YbMo6Se8 (R-3): theory against experiment

### Band gap
| source | value | notes |
|---|---|---|
| HSE | 0.00 eV | calculated |
| r²SCAN | 0.00 eV | calculated |
| lab | 0 eV | hR15, a metal, no gap |